Calculated properties

Formula & Symmetry & Case & Functional & Result & expt. \\
\hline
In3SbP2 & I-4m2 & -1% biaxial strain in the (110) plane & LDA+SOC & energy difference ΔE with respect to the unstrained lattice 1.364 meV/atom; mean biaxial stress (tension positive) -0.800 GPa & - \\
In2O & Pn-3m & - & DFT-LDA & density of electronic states g(E) within roughly 0.2 eV on either side of the Fermi level 0.499 states/eV per atom; c11 84.47 GPa; c12 54.21 GPa; c44 -9.16 GPa & - \\
GeSiO4 & I41md & - & PBEsol+U & direction-averaged hole mass mh (harmonic mean) 1.284 m₀ & - \\
Sn4Pt & Ccce & - & PET-MAD-S 1.6 (machine-learned potential) & formation energy per atom -0.22 eV/atom & - \\
TiMgO3 & P4mm & - & DFT (PBEsol) & calculated bandgap energy 2.87 eV & TiMgO3 (R-3): band gap 3.7 eV (298 K) \\
MgCd2ZnO4 & Pm & +3.6% biaxial strain in the (001) plane, other dimensions held & DFT (PBEsol) & energy difference ΔE with respect to the unstrained lattice 21.50 meV/atom; mean biaxial stress (tension positive) 6.942 GPa & - \\
Nb4Hf3C3N4 & Cm & +1% uniaxial strain along [010] & DFT (r2SCAN) & density of electronic states g(E) within roughly 0.4 eV on either side of the Fermi level 0.316 states/eV per atom; energy difference ΔE with respect to the unstrained lattice 1.499 meV/atom; applied uniaxial stress (σ > 0 for tension) 4.245 GPa & - \\
zincblende TiC & - & - & RPBE & Voigt-Reuss-Hill Poisson ratio ν_VRH 0.383; longitudinal acoustic velocity (polycrystalline average) 7.655 km s⁻¹; speed of sound (shear waves, polycrystal) 3.329 km s⁻¹; Debye temperature (elastic) 470.4 K & TiC (Fm-3m): Poisson's ratio 0.19 (ceramic, 298 K, hot-pressed, pulse echo overlap), longitudinal speed of sound 10.12 km/s (ceramic, ultrasonic pulse-echo), transverse speed of sound 6.1 km/s (ceramic, 96% dense, pulse-echo ultrasonic), Debye temperature 940 K (from elastic constants, per gram-atom of alloy) \\